compound  symmetry  theory  result
W5SrGe3  Cmcm  r²SCAN  net magnetic moment μ 0.00 μB/atom
AlVO4B  Pnma  r²SCAN+U  E_f -2.75 eV per atom
Ga2GeTe4  P2_1  r²SCAN+rVV10  average volume per atom 30.3 Å³ per atom
Ca7B2  C2/m  r²SCAN  average volume per atom 32.5 Å³ per atom